amorphous As$_{35}$Sb$_{25}$Se$_{16}$S$_{24}$ by r2SCAN with HSE06's shift (remark: a learned potential made the glass; this method failed a lab check: Tauc gap, between like materials) → computed Tauc gap 1.20 eV
amorphous Ge22Ag6Te49Se23 by r2SCAN with HSE06's shift (remark: a learned potential made the glass; this method failed a lab check: Tauc gap, between like materials) → computed Tauc gap 0.608 eV
amorphous (HfO$_2$)$_{0.796}$(Ta$_2$O$_5$)$_{0.075}$(MgO)$_{0.129}$ by r2SCAN with HSE06's shift (remark: a learned potential made the glass) → computed Tauc gap 5.11 eV, refractive index at 633 nm 2.061
amorphous (TiO$_2$)$_{0.72}$(SiO$_2$)$_{0.28}$ by r2SCAN with HSE06's shift (remark: a learned potential made the glass) → computed Tauc gap 4.26 eV, refractive index at 633 nm 2.082
amorphous Hf56Al37Si7 oxide by r2SCAN with HSE06's shift (remark: a learned potential made the glass) → computed Tauc gap 5.64 eV, refractive index at 633 nm 1.936
amorphous (HfO$_2$)$_{0.675}$(La$_2$O$_3$)$_{0.325}$ by r2SCAN with HSE06's shift (remark: a learned potential made the glass) → computed Tauc gap 5.45 eV, refractive index at 633 nm 2.067
amorphous (TiO$_2$)$_{0.652}$(ZrO$_2$)$_{0.243}$(Bi$_2$O$_3$)$_{0.105}$ by r2SCAN with HSE06's shift (remark: a learned potential made the glass) → computed Tauc gap 3.83 eV, refractive index at 633 nm 2.369
amorphous (Nb$_2$O$_5$)$_{0.66}$(Ta$_2$O$_5$)$_{0.34}$ by r2SCAN with HSE06's shift (remark: a learned potential made the glass) → computed Tauc gap 4.21 eV
amorphous Si36Se50S14 by r2SCAN with HSE06's shift (remark: a learned potential made the glass; this method failed a lab check: Tauc gap, between like materials) → computed Tauc gap 2.67 eV
amorphous Ta66Hf18Sr11Sc5 oxide by r2SCAN with HSE06's shift (remark: a learned potential made the glass) → computed Tauc gap 4.81 eV, refractive index at 633 nm 2.046
amorphous (TiO$_2$)$_{0.571}$(La$_2$O$_3$)$_{0.243}$(Al$_2$O$_3$)$_{0.186}$ by r2SCAN with HSE06's shift (remark: a learned potential made the glass) → computed Tauc gap 4.51 eV, refractive index at 633 nm 2.074
amorphous (MgO)$_{0.606}$(Y$_2$O$_3$)$_{0.212}$(HfO$_2$)$_{0.182}$ by r2SCAN with HSE06's shift (remark: a learned potential made the glass) → computed Tauc gap 5.19 eV, refractive index at 633 nm 1.898
amorphous (Al$_2$O$_3$)$_{0.205}$(ZnO)$_{0.349}$(SiO$_2$)$_{0.241}$(GeO$_2$)$_{0.205}$ by r2SCAN with HSE06's shift (remark: a learned potential made the glass) → computed Tauc gap 4.36 eV, refractive index at 633 nm 1.705
amorphous Y$_{0.92}$Sc$_{0.08}$O$_{1.245}$N$_{0.17}$ by r2SCAN with HSE06's shift (remark: a learned potential made the glass) → computed Tauc gap 3.56 eV, refractive index at 633 nm 2.076
amorphous Sb40Se48Te12 by r2SCAN with HSE06's shift (remark: a learned potential made the glass; this method failed a lab check: Tauc gap, between like materials) → computed Tauc gap 1.15 eV
amorphous (Ta$_2$O$_5$)$_{0.333}$(HfO$_2$)$_{0.533}$(ZrO$_2$)$_{0.133}$ by r2SCAN with HSE06's shift (remark: a learned potential made the glass) → computed Tauc gap 4.80 eV, refractive index at 633 nm 2.110
amorphous Ge$_{31}$Sb$_{33}$Te$_{36}$ by r2SCAN with HSE06's shift (remark: a learned potential made the glass; this method failed a lab check: Tauc gap, between like materials) → computed Tauc gap 0.329 eV
amorphous (HfO$_2$)$_{0.63}$(Al$_2$O$_3$)$_{0.301}$(Ta$_2$O$_5$)$_{0.068}$ by r2SCAN with HSE06's shift (remark: a learned potential made the glass) → computed Tauc gap 5.25 eV, refractive index at 633 nm 1.933
amorphous (ZnO)$_{0.645}$(In$_2$O$_3$)$_{0.093}$(SnO$_2$)$_{0.131}$(WO$_3$)$_{0.131}$ by r2SCAN with HSE06's shift (remark: a learned potential made the glass) → computed Tauc gap 2.90 eV, refractive index at 633 nm 2.064
amorphous As$_{29}$Te$_{44}$Se$_{27}$ by r2SCAN with HSE06's shift (remark: a learned potential made the glass; this method failed a lab check: Tauc gap, between like materials) → computed Tauc gap 0.943 eV
amorphous Ge$_{50}$As$_{17}$Se$_{12}$S$_{21}$ by r2SCAN with HSE06's shift (remark: a learned potential made the glass; this method failed a lab check: Tauc gap, between like materials) → computed Tauc gap 0.795 eV
amorphous (Ta$_2$O$_5$)$_{0.64}$(La$_2$O$_3$)$_{0.36}$ by r2SCAN with HSE06's shift (remark: a learned potential made the glass) → computed Tauc gap 4.98 eV, refractive index at 633 nm 2.059
amorphous (ZrO$_2$)$_{0.607}$(HfO$_2$)$_{0.346}$(Al$_2$O$_3$)$_{0.047}$ by r2SCAN with HSE06's shift (remark: a learned potential made the glass) → computed Tauc gap 5.27 eV, refractive index at 633 nm 2.113
amorphous (TiO$_2$)$_{0.649}$(Nb$_2$O$_5$)$_{0.243}$(Ta$_2$O$_5$)$_{0.108}$ by r2SCAN with HSE06's shift (remark: a learned potential made the glass) → computed Tauc gap 4.12 eV, refractive index at 633 nm 2.264